Computed values

Compound & System & Theory & Remark & Stable charge from the valence band maximum to the conduction band minimum of In$_{0.5}$Ga$_{0.5}$As [e] \\
\hline
interstitial O near the Al$_2$O$_3$/In$_{0.5}$Ga$_{0.5}$As(001) interface, the In$_{0.5}$Ga$_{0.5}$As being As-terminated & 0.0 Å into the amorphous Al2O3 from interface 1, the upper As-terminated (001) face of In0.5Ga0.5As against Al2O3, bonded to 2 Al + 1 Ga at charge 0, bonded to 2 Al at charge -2 & HISS & one site in one model; shallow levels aren't counted; the defect moves or rebonds away from this site & 0.00 \\